HISS predicts that Se substituting for S in LaAsS (space group Pnma) (1 in 8) has a theoretical HOMO-LUMO energy gap ΔE_HL of 0.067 eV.